crystal & system & functional & remark & result \\
\hline
Q³ α-cristobalite SiO$_{2}$(101) surface (4.9 SiOH nm⁻²) & band of the Hf-H stretch of HfH bonded to two Cl and two O (one mode per cell) at the reacting site after the step O-HfCl3* + H2 → O-HfHCl2* + HCl (earlier: HfCl4 binds at O-H and loses Cl as HCl), 1.6 nm² per periodic cell & HSE06-D3(BJ) & such values missed their lab check in r2SCAN+rVV10; the product may have lower forms & ν̃_harm 1693 cm-1 \\
hydroxylated monoclinic HfO2(-111), with 2.3 terminal OH and 2.3 bridging OH per nm² & band of the antisymmetric C-H stretch of CH3 bonded to In (4 modes per cell) at the reacting site after the step O-H* + InMe3 → O-InMe2* + CH4, 1.3 nm² cell & PBEsol & such values missed their lab check in r2SCAN+rVV10; another conformer than in r2SCAN+rVV10; noisy force constants; the product may have lower forms & intensity-weighted mean harmonic frequency 3051 cm-1 \\
amorphous Si3N4 with 4.3 NH2 and 4.3 NH per nm² & band of the Si-N stretch of NH bonded to two Si (mixed with the Si-N stretch of NH2 bonded to Si; one mode per cell) at the reacting site after the step N-H* + Hf(NMe2)4 → N-Hf(NMe2)3* + HNMe2, 1.2 nm² cell & r2SCAN+rVV10 & such values missed their lab check in r2SCAN+rVV10; one small patch, and a learned potential made the glass; the product may have lower forms & ν̃_harm 886 cm-1 \\
InGaZnO$_{4}$ (amorphous, surface OH: 6.9 nm⁻²) & band of the Ga-O stretch of OH bonded to Ga (one mode per cell) at the reacting site after the step O-H* + SiMe3(NMe2) → O-SiMe3* + HNMe2, 1.2 nm² per periodic cell & PBEsol & such values missed their lab check in r2SCAN+rVV10; one small patch, and a learned potential made the glass; the product may have lower forms & ν̃_harm 593 cm-1 \\
uncovered (0001) face of ruthenium & band of the Si-H stretch of SiH bonded to three Ru (one mode per cell) at the reacting site before the step Cl* + SiH3* → SiH3Cl (earlier: SiH3Cl dissociates at its bond to Cl), 1.0 nm² per periodic cell & r2SCAN+rVV10 & such values missed their lab check in r2SCAN+rVV10 & ν̃_harm 2205 cm-1; ν$_{anh}$ (Morse estimate) 2125 cm-1; harmonic band position after H → D exchange 1588 cm-1 \\
(NH$_{2}$ + H)/Si(100)-(2×1) with one pair on every dimer and all pairs oriented alike along the row & band of the bend of SiH bonded to three Si (2 modes per cell) at the reacting site after the step N-H* + Hf(NEtMe)4 → N-Hf(NEtMe)3* + HNEtMe, 1.2 nm² per periodic cell & PBEsol & the product may have lower forms & intensity-weighted mean harmonic frequency 570 cm-1 \\